- ZnMoF₆, two-dimensional (2D) nanosheet: DFT-HSE06 electron affinity 5.51 eV
- TeSe₂, two-dimensional (2D) nanosheet: DFT-PBEsol electron affinity 5.08 eV
- HfZrS2Se2 (Cm), sheet, 1 layer: HSE06+D3 electron affinity 4.91 eV
- FrPbCO₃F(112̄0) surface (P6̄m2, hexagonal), 5.4 Å film: DFT-r2SCAN electron affinity 1.36 eV